Simulation summary

Si(110) surface with each topmost Si atom bonded to one H atom, etch step (*Si)(*SiH)2SiF + HF(g) + HF(g) → (*Si)(*SiH)SiF2 + *SiH2 + HF(g) (HF breaking the Si-Si chain bond, with a second HF as the proton's relay), simulation cell of 1.25 nm² / transition-state theory on HSE06-D3(BJ)//r2SCAN+rVV10 with a ωB97M-V cluster correction (remark: r2SCAN+rVV10 missed its lab check on barriers; a lower path may exist) / log base 10 of the per-second reaction rate constant of the adsorbed species at 25 °C -26.4 / log base 10 of the per-second reaction rate constant of the adsorbed species at 250 °C -10.2 / log base 10 of the per-second reaction rate constant of the adsorbed species at 600 °C -1.7